Calculated properties

Within PET-OMat-S (machine-learned potential), Ti4CoNi3 [P-1] (P-1 order with 50% unlike pairs) is found to have a bulk elastic modulus of 150 GPa.
Within LDA, Mg2NiCd [Fm-3m] (on the lattice of Mg2NiCu) is found to have a bulk elastic modulus of 153 GPa.
Within HSE06, Nb6WSi [Pm-3] is found to have a bulk elastic modulus of 201 GPa.
Within PBEsol, Zr5Zn2Al [I4/mmm] is found to have a bulk elastic modulus of 108 GPa.
Within HSE06, Pt7Co [Fm-3m] (remark: doubtful) is found to have a bulk elastic modulus of 256 GPa.
Pb6SnO8 [Fm-3m] was studied in PBEsol, where its bulk elastic modulus equals 95 GPa.
Mn3Fe2Pd [P3m1] was studied in PET-OMat-S (machine-learned potential) (remark: not the ground state), where its bulk elastic modulus equals 132 GPa.
Within r²SCAN, PtPd2In [P4/mmm] is found to have a bulk elastic modulus of 181 GPa.
UAg2Si2 [I4/mmm] was studied in PBEsol, where its bulk elastic modulus equals 125 GPa.
AlPSiS [P3m1] was studied in HSE06+D3, where its bulk elastic modulus equals 33 GPa.
Ti4MnPd3 [P4/mmm] was studied in PET-OMat-S (machine-learned potential), where its bulk elastic modulus equals 151 GPa.
Within r²SCAN, Mo2Co [I4/mcm] is found to have a bulk elastic modulus of 280 GPa.